Simulation summary

Crystal; Case; Functional; Remark; Internuclear distance of the oxygen-gallium bond [Å]; Internuclear distance of the oxygen-zinc bond [Å]; Internuclear distance of the oxygen-indium bond [Å]; d(O–Mg_ads) [Å]
bare amorphous InGaZnO4; "surface O atom (bonded to Ga, Zn and In, and to Mg of the adsorbate; 2.0 Å below the adsorbate-free surface's top heavy atom) beside reacted MgCp2 (split into C5H5Mg (on O and Zn) and C5H5 (on In)), coverage 0.86 per nm²"; r2SCAN+rVV10; "one small patch, and a learned potential made the glass; other products may be lower"; 1.90; 2.04; 2.18; 1.95